Simulation summary

Within r2SCAN+rVV10, a neutral vacant O site (Va_O) in ZnFeLa2O6 (space group R-3) (40-atom simulation cell, with respect to the elemental phases) is found to have a formation energy E_f of 2.6 eV.

Within r²SCAN, a neutral Sr-on-Al antisite (Sr_Al) in AlLa2SrO (space group P4/mmm) (30-atom simulation cell, with respect to the elemental phases) is found to have a formation energy E_f of 3.3 eV.

Within PBEsol, a neutral vacant Ag site (Va_Ag) in Ag2Pd6B (space group Fm-3m) (36-atom simulation cell, with respect to the elemental phases) (remark: doubtful) is found to have a formation energy E_f of 1.8 eV.

A neutral Si vacancy (site 1 of 2) in La8Si5As (space group I-4) (28-atom cell, from the pure elements) was studied in r2SCAN+SOC (remark: doubtful: it includes the strain energy of another functional's geometry), where its formation energy E_f equals 2.3 eV.

A neutral vacant Ca site (Va_Ca) in NiIr4Ca2P3 (space group P-4m2) (30-atom simulation cell, with respect to the elemental phases) was studied in HSE06 (remark: doubtful: it includes the strain energy of another functional's geometry), where its formation energy E_f equals 3.7 eV.

A neutral vacant In site (Va_In) (site 2 of 3) in GaIn8Ca2 (space group P4/mmm) (33-atom simulation cell, with respect to the elemental phases) was studied in MACE-MPA-0 (machine-learned potential), where its formation energy E_f equals 0.8 eV.

Within r²SCAN, a neutral vacant Y site (Va_Y) in PdRhY2 (space group P4/mmm) (32-atom simulation cell, with respect to the elemental phases) (remark: doubtful) is found to have a formation energy E_f of 2.7 eV.

Within vdW-DF-cx, a neutral Ge-on-Li antisite (Ge_Li) in PbLi2GeSe4 (space group I-42m) (32-atom simulation cell, with respect to the elemental phases) (remark: doubtful: it includes the strain energy of another functional's geometry) is found to have a formation energy E_f of 2.9 eV.

A neutral Ni-on-Cu antisite in Ni7Cu2 (space group P-31m) (27-atom cell, Ni-rich) was studied in r²SCAN, where its formation energy E_f equals 0.1 eV.

Within PET-MAD-S 1.6 (machine-learned potential), a neutral vacant In site (Va_In) in InPt4Ba (space group F-43m) (24-atom simulation cell, with respect to the elemental phases) is found to have a formation energy E_f of 0.5 eV.

A neutral vacant Li site (Va_Li) in LiH2SeI (space group Pmma) (40-atom simulation cell, with respect to the elemental phases) was studied in PBEsol+D3(BJ) (remark: doubtful: it includes the strain energy of another functional's geometry), where its formation energy E_f equals 3.3 eV.

Within optPBE-vdW, a neutral vacant Al site (Va_Al) in Al2Pd3Y (space group P63/mmc) (36-atom simulation cell, with respect to the elemental phases) (remark: doubtful: it includes the strain energy of another functional's geometry) is found to have a formation energy E_f of 2.0 eV.

Neutral C at an interstitial site (C_i) in GaNi2Mg3 (space group Fd-3m) (24-atom simulation cell, with respect to the elemental phases) was studied in PBEsol, where its formation energy E_f equals 2.4 eV.

Within PBEsol, a neutral vacant H site (Va_H) in SrAsH (space group R3m) (48-atom simulation cell, with respect to the elemental phases) is found to have a formation energy E_f of 0.6 eV.

A neutral Se-on-S antisite (Se_S) (site 1 of 4) in Zn5Cd3S4Se4 (space group P3m1) (48-atom simulation cell, with respect to the elemental phases) was studied in HSE06 (remark: doubtful: it includes the strain energy of another functional's geometry), where its formation energy E_f equals 0.1 eV.

Within SevenNet-0 (machine-learned potential), a neutral vacant Hf site (Va_Hf) (16-fold site) in RuHf2Si2 (space group C2/m) (30-atom simulation cell, with respect to the elemental phases) is found to have a formation energy E_f of 3.0 eV.

Within rev-vdW-DF2, a neutral vacant Ta site (Va_Ta) (site 3 of 3) in MoTa3As3P (space group Cm) (24-atom simulation cell, with respect to the elemental phases) (remark: doubtful: it includes the strain energy of another functional's geometry) is found to have a formation energy E_f of 2.2 eV.

Within PET-MAD-S 1.6 (machine-learned potential), a neutral Se vacancy (site 4 of 7) in Sn2Pt3S3Se7 (space group P3m1) (45-atom cell, from the pure elements) (remark: doubtful: it includes the strain energy of another functional's geometry) is found to have a formation energy E_f of 2.1 eV.

Neutral N at an interstitial site (N_i) in Ti5NbSi6 (space group Immm) (24-atom simulation cell, with respect to the elemental phases) was studied in r²SCAN, where its formation energy E_f equals -0.2 eV.

A neutral Au-on-Pd antisite (Au_Pd) (site 5 of 5) in AuPd14Zr (space group P4/mmm) (32-atom simulation cell, with respect to the elemental phases) was studied in HSE06 (remark: doubtful: it includes the strain energy of another functional's geometry), where its formation energy E_f equals -0.1 eV.

Neutral H at an interstitial site (H_i) in Sn2Ni (space group Fm-3m) (supercell size: 24 atoms, chemical potential limit: Sn-rich) was studied in SevenNet-l3i5 (machine-learned potential), where its formation energy E_f equals 0.8 eV.

Within r²SCAN, a neutral native Sc interstitial (Sc_i) in AlGaScN3 (space group Cmc21) (24-atom simulation cell, with respect to the elemental phases) is found to have a formation energy E_f of 4.5 eV.

A neutral vacant Co site (Va_Co) in CoNbAs (space group Pnma) (24-atom simulation cell, with respect to the elemental phases) was studied in PBEsol, where its formation energy E_f equals 0.5 eV.

Within vdW-DF-cx, a neutral I-on-Ru antisite in RuI3 (space group P63/mcm) (24-atom cell, I-rich) (remark: doubtful: it includes the strain energy of another functional's geometry) is found to have a formation energy E_f of -1.2 eV.

Within rMS-RPBEl, a neutral native Zn interstitial (Zn_i) in Zn6SSe2Te3 (space group Cm) (24-atom simulation cell, with respect to the elemental phases) (remark: doubtful: it includes the strain energy of another functional's geometry) is found to have a formation energy E_f of 2.1 eV.

A neutral native Si interstitial (Si_i) in CoHfSi (space group P4/nmm) (24-atom simulation cell, with respect to the elemental phases) was studied in PET-OMat-S (machine-learned potential), where its formation energy E_f equals 3.1 eV.

Within PBEsol, a neutral Li interstitial in Al4N2PAs (space group P3m1) (32-atom cell, from the pure elements) is found to have a formation energy E_f of 0.4 eV.

Within MACE-MPA-0 (machine-learned potential), a neutral vacant Al site (Va_Al) (site 2 of 4) in Al2InP3 (space group P3m1) (48-atom simulation cell, with respect to the elemental phases) is found to have a formation energy E_f of 4.0 eV.

Within PBEsol, a neutral Te vacancy (site 2 of 2) in La4Te3S (space group R-3m) (32-atom cell, from the pure elements) is found to have a formation energy E_f of 3.9 eV.

Within PET-OMat-S+D3(BJ) (machine-learned potential), a neutral Li interstitial in InAl2BN4 (space group P-42m) (64-atom cell, from the pure elements) is found to have a formation energy E_f of -0.5 eV.

Within HSE06, a neutral O interstitial in In2Ga3Al3Sb8 (space group P1) (32-atom cell, from the pure elements) (remark: doubtful: it includes the strain energy of another functional's geometry) is found to have a formation energy E_f of -2.1 eV.

Within r²SCAN, a neutral Se-on-Te antisite in MgCd2Se2Te (space group P3m1) (24-atom cell, from the pure elements) is found to have a formation energy E_f of -0.5 eV.